Calculated properties

crystal  case  theory  remark  binding energy (positive if bound) relative to 2 separate atoms of interstitial F 5.7 Å into the amorphous HfO2 (Fermi level at the VBM of amorphous In3GaZn2O8) [eV]  binding energy (positive if bound) relative to 2 separate atoms of interstitial F 5.7 Å into the amorphous HfO2 (Fermi level at mid-gap of amorphous In3GaZn2O8) [eV]  binding energy (positive if bound) relative to 2 separate atoms of interstitial F 5.7 Å into the amorphous HfO2 (Fermi level at the CBM of amorphous In3GaZn2O8) [eV]
an O vacancy with added 2 F near the interface of amorphous HfO2 on amorphous In3GaZn2O8  0.1 Å into the amorphous HfO2 from interface 1  hybrid DFT (HSE06)  one site in one model; a lower structure may be missing; not checked against measurements  -1.70  0.34  0.34